Calculated properties

* orthorhombic C₆H₁₄Cl₄N₄ (Pnnm): r²SCAN+rVV10 Cl 3p electron count per atom (filled states) 5.7, normalized first moment of the occupied Cl 3p projected density of states about the VBM -1.02 eV
* tetragonal La₂AuZn₄Si₃ (P-4m2): DFT-r2SCAN Zn 3d electron count per atom (filled states) 9.9, EF-referenced center of mass of the occupied Zn 3d partial DOS -7.95 eV, Si 3p electron count per atom (filled states) 3.5, EF-referenced center of mass of the occupied Si 3p partial DOS -3.25 eV